We ran r2SCAN meta-GGA on As4 Ba2 Cr1 Ni2 W1 (No. 21) (superlattice with 1/1 periodicity) and found that its net magnetic moment μ is 0.39 μ_B/atom.
We ran r2SCAN meta-GGA on cupric fluoride (CuF2) (No. 136) and found that its net magnetic moment μ is 0.33 μ_B/atom.
We ran optB88-vdW on Al4 Co1 Ni1 Pt2 (No. 47) and found that its net magnetic moment μ is 0.07 μ_B/atom.
We ran DFT (PBEsol) on Co1 Cr3 Nb1 Ta1 (No. 13) (superlattice with 2/2 periodicity) and found that its net magnetic moment μ is 0.07 μ_B/atom.
We ran r2SCAN meta-GGA on Ag1 Au1 Ti2 (No. 25) (superlattice with 1/1 periodicity) and found that its net magnetic moment μ is 0.61 μ_B/atom.
When GdLuO3 (P3m1) (1 + 1 superlattice) is calculated with MVS, the net magnetic moment μ is 1.40 μ_B/atom.
When Fe1 Ta2 V1 (No. 123) is calculated with WC, the net magnetic moment μ is 0.06 μ_B/atom.
We ran r2SCAN meta-GGA on Eu2 F1 H1 Li2 Te2 (No. 11) (superlattice with 2/2 periodicity) and found that its net magnetic moment μ is 1.75 μ_B/atom.
When Al3 Co1 Ni2 Pt2 (No. 160) is calculated with DFT (PBEsol), the net magnetic moment μ is 0.17 μ_B/atom.
We ran PBEsol+SOC on In1 Se2 Sm1 (No. 166) and found that its net magnetic moment μ is 1.34 μ_B/atom.
When Fe3 Hf2 Ir1 Ti2 (No. 99) (superlattice with 2/2 periodicity) is calculated with DFT (PBEsol) (remark: doubtful), the net magnetic moment μ is 0.10 μ_B/atom.
We ran r2SCAN meta-GGA on NaLiTiCrSe4 (P2/m) (1 + 1 superlattice) and found that its net magnetic moment μ is 0.50 μ_B/atom.
We ran LDA (VWN) on Re1 Te4 W1 (No. 187) (superlattice with 1/1 periodicity) and found that its net magnetic moment μ is 0.00 μ_B/atom.
When Nd1 Rb1 S2 (No. 166) is calculated with DFT (PBEsol), the net magnetic moment μ is 0.75 μ_B/atom.
When Gd1 Rb1 S1 Se1 (No. 10) is calculated with PBEsol+SOC, the net magnetic moment μ is 1.74 μ_B/atom.
When Co1 Hf1 Ru1 Sc1 (No. 99) is calculated with AM05, the net magnetic moment μ is 0.05 μ_B/atom.